{"compound": "amorphous InGaZnO4 of low density (4.75 g/cm³)", "system": "Zn atom (neighbours O at 1.93, 1.95, 2.01 and 2.03 Å; nearest metal Zn at 2.81 Å; 2.49 Å from the defect) at an O vacancy (charge +1; the missing O was bonded to 2 In and 1 Ga; nearest metals In at 1.6 Å, Ga at 1.9 Å, Zn at 2.5 Å, In at 2.8 Å and Ga at 3.0 Å)", "method": "HSE06 on r2SCAN geometries", "remark": "a learned potential made the glass; this form is never the stable one in HSE06", "atomic s spin population ρs in the PAW sphere [electrons]": -0.003, "α minus β p-electron population in the atom's PAW sphere [electrons]": -0.002, "l = 2 spin population in the atom's PAW augmentation sphere [electrons]": 0.009}
{"compound": "amorphous oxide with a metal composition of In:Ga:Zn = 1:1:2", "system": "Zn atom (neighbours O at 1.88, 1.91 and 1.97 Å; nearest metal Ga at 2.88 Å; 2.0 Å from the defect) at an O vacancy (charge +1; the missing O was bonded to 1 Ga and 3 Zn; nearest metals Ga at 1.6 Å, Zn at 2.0 Å, Zn at 2.1 Å, Zn at 2.3 Å and Zn at 3.3 Å)", "method": "HSE06 on r2SCAN geometries", "remark": "a learned potential made the glass; this form is never the stable one in HSE06", "atomic s spin population ρs in the PAW sphere [electrons]": 0.006, "α minus β p-electron population in the atom's PAW sphere [electrons]": 0.018, "l = 2 spin population in the atom's PAW augmentation sphere [electrons]": 0.016}